Computed values

## 180° polarization domain wall on (11-20) in wurtzite-structure GaN, the armchair inversion boundary, at +3% biaxial strain across the polar axis
r2SCAN+rVV10 results
remark: this method missed its lab check
wall-normal expansion: 6 pm

## homogeneous gas reaction in which CuCl oxidatively adds SiH2Cl2 to afford Cu(SiH2Cl)Cl2
ωB97M-V//ωB97X-D3(BJ) results
remark: this method missed its lab check on transition metals' reaction enthalpies; a species has a lower, rearranged form; a species is a high-lying triplet, not what would really form
ΔH_rxn at 298 K: 217.0 kJ mol⁻¹
ΔG_r at 1 bar and 100 °C: 257.0 kJ mol⁻¹
ΔG_r at 1 bar and 200 °C: 269.3 kJ mol⁻¹
ΔG_r at 1 bar and 300 °C: 281.6 kJ mol⁻¹
ΔG_r at 1 bar and 400 °C: 294.0 kJ mol⁻¹

## SrPtGe [P2_13], r2SCAN structure
PBEsol results
ρ₀λ product (constant mean free path approximation): 41.4 ×10⁻¹⁶ Ω m²

## ZrO2 (polar orthorhombic Pca2₁) doped with Ca on 3.12% of the cation sublattice and charge-balanced by vacancies on 1.56% of O sites, (111) film at +1% biaxial strain, one quasi-random Zr31CaO63 cell
r2SCAN+rVV10 results
remark: not checked against measurements
cell length a: 5.296 Å
lattice parameter b: 5.087 Å
c: 5.117 Å

## pristine TiN(100), reaction [C2F3O2]* + MoO2Cl2 → Cl* + [C2F3O2]MoO2Cl* at a full inhibitor layer of CF3COOH (bound by CF3COOH → C2O2F3* + ½ H2; 5.6 per nm²), less one molecule per cell,, 1.78 nm² cell
rev-vdW-DF2//r2SCAN+rVV10 results
remark: not checked against measurements; an unconfirmed saddle
saddle-point energy relative to the isolated reactants: 1.65 eV
activation energy from the adsorbed state: 2.94 eV

## one F atom replacing one O atom in a-Ga2O3, at an O site originally bonded to Ga at 1.86 Å, Ga at 1.86 Å, Ga at 1.91 Å, Fermi level at the conduction band minimum, against ½F2 and ½O2
r²SCAN results
remark: a learned potential made the glass; not checked against measurements; one site in one model; includes a lasting rearrangement of the glass
E_f (q = -1): 0.29 eV

## non-crystalline Si3N4 with 4.3 surface NH2 and 4.3 surface NH per square nanometer, reaction N-H* + MoO2Cl2 → N-MoO2Cl* + HCl at a full inhibitor layer of CF3C2H4SH (bound by CF3C2H4SH + NH2* → C3H4SF3* + NH3; 3.4 per nm²), 1.16 nm² cell
HSE06-D3(BJ)//r2SCAN+rVV10 results
remark: not checked against measurements; its edge-sharing tetrahedra may be unusually reactive; one patch of a glass that a learned potential made; the slab has a lower form
reaction energy from the separated reactants to the adsorbed products: 0.54 eV

## O vacancy in Pt(111)/m-HfO2(010)/Pt(111), 9.7 Å from the electrode's outer plane at interface 2, in the monoclinic HfO2, at a site bonded to 3 Hf, 9.4×10¹³ per cm²
r²SCAN results
remark: one site in one model; includes a wider rearrangement of the stack; a lone defect's would differ; not checked against measurements
E_form (E_F = electrode Fermi level, μ referenced to molecular O2): 5.48 eV
E_scav(O), this site → interstitial in the electrode interior (negative = exothermic): 6.57 eV
energy to move O from this site to the nearer interface (negative if favorable): 2.75 eV

## the gas-phase ion-pair formation e⁻ + Ge(OH)(OiPr) → Ge(OH)⁻ + OiPr⁺ (rearranged) + e⁻
PBE0-D3(BJ)//ωB97X-D3(BJ) results
remark: not checked against measurements
thermochemical onset at 0 K: 8.88 eV

## Al3Zr [I4/mmm], O atoms randomly occupying interstitial sites, D023 structure, 12.0 per 100 lattice sites, atoms at rest, averaged over directions
r2SCAN + Kubo-Greenwood on PBEsol geometries results
remark: not checked against measurements
ρ_0: 203 uOhm cm
residual resistivity per unit defect concentration: 17 μΩ cm per % of sites

## Mo + La system (two neutral atoms in free space), lowest electronic state found, relative to the separate atoms
scalar-relativistic CCSD(T) results
remark: not checked against measurements
interaction energy ΔE_int at 1.5 Å: 24.54 eV
interaction energy ΔE_int at 1.6 Å: 13.73 eV
interaction energy ΔE_int at 1.8 Å: 2.610 eV
interaction energy ΔE_int at 2 Å: -1.194 eV

## Mo3Si [Pm-3n], free-standing 0.48 nm diameter [100] nanowire, 6 atoms per repeat, as Mo4Si2, 300 K, current along the wire
RPBE on rescaled r2SCAN geometries results
remark: not checked against measurements; gapped, so only thermal carriers conduct and the value is very unsure
G_ball: 0.0319 G₀
Sharvin conductance per unit cross section G_Sh/A: 0.0136 ×10¹⁵ S/m²
specific ballistic conductance (G/A) divided by its bulk value: 0.0169
electrical conductivity normalized to the bulk value for the same constant relaxation time: 0.0093